Calculations on a Zn0.125Cd0.1875Mg0.6875S/HgxMg1−xS (x = 0.0625) heterostructure on a (001) Hg0.3125Mg0.6875S substrate with HSE06 + spin-orbit coupling yield a conduction-band offset (Hg0.0625Mg0.9375S minus Zn0.125Cd0.1875Mg0.6875S) of -0.0180 eV, a valence-band offset (Zn0.125Cd0.1875Mg0.6875S minus Hg0.0625Mg0.9375S) of 0.0961 eV, a calculated energy gap of Zn0.125Cd0.1875Mg0.6875S of 3.68 eV and a calculated energy gap of Hg0.0625Mg0.9375S of 3.75 eV.